Simulation summary

Compound & Case & Method & Remark & Segregation energy at the most stable site, relative to an interstitial site in bulk RuAl (negative = favourable) [eV] \\
\hline
interstitial B at the coincidence interface of RuAl(110) with O-terminated α-quartz SiO$_2$(0001) & one solute atom per 1.26 nm², matched at 10:6 surface cells, rotated by 0°, SiO2 strained by 1.1% and -1% & r2SCAN & not checked against measurements; an idealized interface, with no sites tried inside the SiO2; the partner has distorted; a lower, rearranged form isn't counted; may not be fully relaxed; the host has moments that may be an artifact; the interface was relaxed in a higher electronic state & -1.46 \\